Simulation summary

At the DFT (PBE) level, Ga₃InP₂Sb₂ in Cm (remark: doubtful: it includes the strain energy of another functional's geometry) shows an energy of mixing from In2PSb and Ga2PSb in the R3m structure of -6.466 meV/atom.